YRh2Si in Cmcm was studied in r2SCAN, where its resistivity–mean free path product along the worst axis equals 24.9 ×10⁻¹⁶ Ω m².